Calculated properties

At the r2SCAN level, the lanthanum gold germanide LaAuGe3 (Cmcm) shows an optical absorption per unit volume of a small spherical particle in water between 400 and 700 nm of 13 μm²/μm³ and an optical absorption per unit volume of a small spherical particle in water between 700 and 1350 nm of 3.5 μm²/μm³.
At the r2SCAN level, the barium copper silicide Ba3Cu4Si4 (C2/m) shows a shear modulus μ of 23.8 GPa, a Young's modulus of 60.0 GPa, a lateral contraction ratio ν of 0.26, a ρ of 5.27 g/cm3, a bulk modulus B of 29.7 GPa and a universal anisotropy index A^U of 4.1.